Computed values

[an independent-particle absorption spectrum (r2SCAN+rVV10, shifted to G0W0's gap)] rhombohedral InSe, gap: G0W0, wavelength: 589, thickness: 500: calculated optical absorption edge minus bandgap = 0.06 eV, refractive index at 589 nm = 2.90, birefringence (λ = 589 nm) = 0.147
[DFT (r2SCAN)] AlGe3N5 (space group C2/m, No. 12): V/N = 12 Å3/atom
[DFT (r2SCAN)] Ta4Cr5B8 (space group I4/m, No. 87) (remark: the magnetic order is undecided): maximum local magnetic moment = 0.95 Bohr magnetons, magnetisation μ0M = 0.00 T, Fermi-level spin polarization magnitude = 0.00 %, energetic preference for ferromagnetism over the lowest-lying alternative ordering = -3 meV per magnetic atom
[DFT (r2SCAN)] NbMoSn2 (space group P2/c, No. 13): V/N = 21 Å3/atom
[DFT (r2SCAN)] Zr2TiMo4CrN3(001) surface (space group P4/mmm, No. 123): surface energy γ = 1.7 J m-2
[DFT (r2SCAN)] Zr5O3 (space group P-3c1, No. 165): density = 7.01 g/cc, signed distance to the hull of all other phases (positive above) = 39 meV per atom, E_coh = 6.80 eV per atom, DOS(EF) = 0.18 per eV per atom
[DFT (PBEsol)] MoCrRu4ZnAl (space group P4/mmm, No. 123): V/N = 13 Å3/atom
[r2SCAN+rVV10] CsAsTe(130) surface (space group I-4, No. 82): surface energy γ = 0.1 J m-2
[PBEsol+DMFT at 600 K with a fixed double counting] Fe2NiSn3 (space group Cmmm, No. 65), double counting: fixed, bands: pbesol, kelvin: 600: proportion of states on the magnetic ions at the poorer edge of the DMFT band gap, defined as 0 if the gap is absent or set by a broad band = 0.00 %
[DFT (PBEsol)] TiMnGe(11-21) surface (space group P-62m, No. 189), no spin: surface energy γ = 2.3 J m-2
[r2SCAN+rVV10] Ni3RuSb3 (space group Cmcm, No. 63): V/N = 16 Å3/atom
[DFT (r2SCAN)] YCo (space group Pnma): shear modulus = 28 GPa, Young's modulus (Y) = 73 GPa
[DFT (r2SCAN)] NaMoSi2O6 (space group P-1, No. 2): V/N = 11 Å3/atom
[DFT (r2SCAN)] ZnGe(NH3)2(S4)S2(001) surface (space group I2_12_12_1, No. 24): surface energy γ = 0.2 J m-2
[DFT (r2SCAN)] Gd3O4 (space group Pmn2_1, No. 31): magnetic moment per atom = 0.0 μ_B/atom
[DFT (r2SCAN)] RbNiO2 (space group P-1): V/N = 16 Å3/atom
[r2SCAN+rVV10] Nb2Te5 (space group P21/m): V/N = 27 Å3/atom
[r2SCAN+rVV10] Zr2WSe7 (space group C2): magnetic moment per atom = 0.0 μ_B/atom
[DFT (r2SCAN)] Fe3Al2B2(111) surface (space group Cmmm, No. 65): WF = 4.8 eV
[DFT (r2SCAN)] oP10-FeB4: density = 4.63 g/cc, signed distance to the hull of all other phases (positive above) = 14 meV per atom, E_coh = 5.98 eV per atom, DOS(EF) = 0.29 per eV per atom
[DFT (r2SCAN)] Ti2GaB2 (space group P-6m2), (0001) surface: surface energy γ = 2.2 J m-2
[DFT (r2SCAN)] Ca3ZrO5 (space group Pm, No. 6): magnetic moment per atom = 0.0 μ_B/atom
[DFT (r2SCAN)] Os2TaAl(01-18) surface (space group P-3m1, No. 164): WF = 4.8 eV
[r2SCAN+D4] Bi2Sb2Se3 (space group R-3m, No. 166): shear modulus = 16 GPa, Young's modulus (Y) = 40 GPa
[AFQMC on the volume (against r2SCAN)] MgWN2 (space group P63/mmc): AFQMC volume correction = -0.2 %
[DFT (r2SCAN)] LiLa3HfTiO9(20-1) surface (space group P-1, No. 2): surface energy γ = 1.2 J m-2
[DFT (PBEsol)] Re3Al(211) surface (space group Pm-3n, No. 223): WF = 4.8 eV
[DFT (r2SCAN)] GdB2 (space group P6/mmm, No. 191): magnetic moment per atom = 2.5 μ_B/atom
[r2SCAN+U] Ni3TiO5 (space group P3, No. 143): calculated energy band gap = 2.4 eV
[PBEsol+DMFT at 600 K with J = 0.95 eV and a fixed double counting, paramagnetic] Mn2NbSi (space group Fm-3m, No. 225), j: 0.95, double counting: fixed, bands: pbesol, kelvin: 600: DMFT-calculated electronic gap of the paramagnet = 0.0 eV, mass enhancement m*/m from DFT+DMFT = 3.60, coefficient of the T-linear electronic heat capacity per formula unit in DMFT = 41.2 mJ/(mol K²), largest long-lived local moment of the paramagnet along a single axis from dynamical mean-field theory = 1.70 Bohr magnetons, largest DMFT instantaneous on-site magnetic moment (z component) = 2.63 Bohr magnetons
[r2SCAN+rVV10] Tl2SnS3 (space group Pnma): shear modulus = 15 GPa, Young's modulus (Y) = 39 GPa
[DFT (r2SCAN)] Co2IrB (space group Pnma, No. 62): magnetic moment per atom = 0.9 μ_B/atom